crystal, symmetry, case, functional, remark, result
the gas-phase dissociative ionization e⁻ + SnEt2 → SnEt + C2H5⁺ + 2 e⁻, -, -, r2SCAN-D4//ωB97X-D3(BJ), not checked against measurements, thermochemical onset at 0 K 10.22 eV
amorphous phase of In-Ga-Zn-O with 3:1:1 cation stoichiometry, -, "O atom (bonded to 2 In and 2 Zn; 2.70 Å from the defect) at an O vacancy (charge +2; the missing O was bonded to 2 In and 1 Zn; nearest metals In at 2.6 Å, In at 2.6 Å, Zn at 2.9 Å, Ga at 3.1 Å and In at 3.5 Å)", HSE06 on r2SCAN geometries, such values missed their lab check; a learned potential made the glass; includes a lasting rearrangement of the glass, ¹⁷O C_Q 3.20 MHz
O-precovered Rh(111) (11.9 × 10¹⁴ O cm⁻²): O2* → 2 O*, -, 1.01 nm² cell, rev-vdW-DF2, this method missed its lab check on clean surfaces' barriers; any barrier to entering the layer is left out, E_TS relative to the gas-phase reactant 0.05 eV
"Al(NMe2)3 adsorbed on bare cubic TaN(100), distorted", -, "coverage 0.65 per nm², intact", r2SCAN+rVV10, "the thin slab distorts; the surface is metastable, as it has a lower form", sum of the net atomic Bader charges over the adsorbate 0.11 e; ΔΦ -0.41 eV
the reaction SiBr2Cl2* → SiBr2Cl* + Cl* on Mo/Si-terminated tetragonal MoSi2(110), -, -, rev-vdW-DF2, "the barrier may be too low, as DFT didn't follow the whole path", "Si–Cl distance in the transition state, breaking bond 3.94 angstrom; absolute value of the transition-state imaginary frequency, frozen slab 34 cm^-1; Bader charge on the adsorbate in the transition state (net) -1.03 e; zero-point energy correction to the forward activation energy 0.00 eV"
a-HfO2 with an OH site density of 6.7 sites/nm², -, "reaction HfCl4 → HfCl3* + Cl* at a full inhibitor layer of butylphosphonic acid (bound by BuPO3H2 + OH* → PC4H10O3* + H2O; 3.3 per nm²), 1.19 nm² cell", r2SCAN+rVV10, one patch of a glass that a learned potential made, "d_TS(Hf–O), reacting atoms 2.18 angstrom; transition-state Cl-Hf distance of the reacting pairs, shorter of the two 2.87 angstrom; longer active Cl-Hf distance in the transition state 3.01 angstrom"
IGZO, "P2/m, monoclinic", "phosphorus substituting for oxygen, with its cations ordered, on the O site with 3 In + 1 Zn neighbours at a mean 2.12 Å, net spin 1 μB at charge +6 and 0 μB at charge +5", HISS, it has rearranged away from the named sites; one charge is never the lowest (negative U); an unsure charge correction; such values missed their lab check, "vertical transition energy for radiative electron capture, initial charge state +6 1.94 eV; vertical photoionization energy for hole emission from charge state +6 2.10 eV"
rutile-structured TiO2 with 1 zinc substituted for titanium and 1 missing oxygen atom per 16 formula units, -, "lowest arrangement found, stress-free, space group Cm, the ideal rutile cell's axes a ≤ b, single domain at 0 K and fixed strain", DFT-PBEsol, "the same calculation in r2SCAN+rVV10 missed its lab check; seems to include a switch that may be irreversible; the cell is polar, so this may be a frozen ferroelectric's response; undoped rutile TiO2 comes out much too soft", "c-axis large-signal dielectric constant κ for a ±1 MV/cm field swing 280; P_ind (1 MV/cm, c axis, stiffer polarity) 12.83 μC cm⁻²; energy storage density at 1 MV/cm in the stiffer direction along the c axis 5.66 J/cm³; field-induced polarization at 1 MV/cm along c (softer field polarity) 36.63 μC cm⁻²; c-axis energy storage density (ESD) at 1 MV/cm for the softer polarity 11.40 J/cm³"
one fluorine atom introduced into the amorphous Ti42Si8N50 structure, -, "in one cell, at the most stable site, with nearby atoms Ti 2.03, Ti 2.10, Ti 2.36 Å away, without zero-point energy", RPBE on rescaled r2SCAN geometries, "not checked against measurements; a most stable site has a host atom moved to another place, and a lower one may have been missed; a learned potential made the glass", absorption energy per atom at the most stable site relative to F2 gas -4.38 eV
"B-doped layered hexagonal AlN (8.33% of cation sites, layers held flat)", -, "clamped to the wurtzite phase's (0001) plane at +1% biaxial strain, one quasi-random Al44B4N48 cell", r2SCAN+rVV10, not checked against measurements, total energy difference with respect to the wurtzite-phase film 341.3 meV per formula unit
CH3C(CH2)NC(CH3)NCCH2 adsorbed on Ni-terminated δ-Ni2Si(100) (axes b < a < c), -, -, rev-vdW-DF2, this method missed its lab check on binding energies, free energy of adsorption with harmonic vibrational contributions at 200 °C and 10 Pa -1.85 eV; free energy of adsorption with harmonic vibrational contributions at 300 °C and 10 Pa -1.49 eV; free energy of adsorption with harmonic vibrational contributions at 400 °C and 10 Pa -1.14 eV
gaseous In(dmp), -, name: (3-dimethylaminopropyl)indium, binary-encounter-Bethe (BEB) theory on Hartree-Fock orbitals with an ωB97M-V threshold, not checked against measurements, total electron impact ionisation cross-section at 50 eV 19.0 Å²; total electron impact ionisation cross-section at 70 eV 20.0 Å²; total electron impact ionisation cross-section at 100 eV 19.4 Å²; total electron impact ionisation cross-section at 200 eV 15.5 Å²; total electron impact ionisation cross-section at 500 eV 9.18 Å²; total electron impact ionisation cross-section at 1000 eV 5.61 Å²
diamond-cubic germanium, -, phosphorus substitutional, DFT-HSE06, this method missed its lab check, highest stable defect charge state 1 e; lowest value of q among the stable charge states 0.00 e
"indium gallium oxide (amorphous, 1 In per 2 Ga)", -, "O atom (bonded to 2 In and 2 Ga; to 1 In and 2 Ga without the defect; 3.17 Å from the defect) at an O vacancy holding one H (charge -1; as H on metal; the missing O was bonded to 4 Ga; nearest metals Ga at 1.7 Å, Ga at 2.0 Å, Ga at 2.2 Å, Ga at 2.2 Å and Ga at 3.3 Å)", LAK on r2SCAN geometries, "such values missed their lab check; a learned potential made the glass; it may ionize in a larger cell; metals trap two of the electrons, and in HSE06 such forms are almost never as stable as charge +1", ¹⁷O C_Q 4.05 MHz
lone Fe ad-atom on Ag(111), -, -, r2SCAN+rVV10, -, "nearest-neighbour distance to Ag at the preferred adsorption site 2.59 angstrom; adatom height at the lowest-energy site, relative to the outermost atom of the clean surface 1.92 angstrom; atoms-in-molecules (AIM) charge at the lowest-energy site 0.36 e; unsigned Hirshfeld spin moment of the adatom in its ground-state adsorption site 3.43 μB; hcp-site energy referenced to the fcc site 0.014 eV"
encounter complex of CuCl and HCl en route to the oxidative-addition product CuHCl2 in the gas phase, -, singlet, ωB97X-D3(BJ), -, r_Cl–H (bond cleaved in the reaction) 1.29 angstrom; Mayer bond index of the Cl-H bond that the reaction cleaves 0.95; r_Cu–Cl (bond formed during the reaction) 2.23 angstrom; Mayer bond index of the Cu-Cl bond that the reaction creates 0.48; r_Cu–H (bond formed during the reaction) 2.74 angstrom; Mayer bond index of the Cu-H bond that the reaction creates 0.00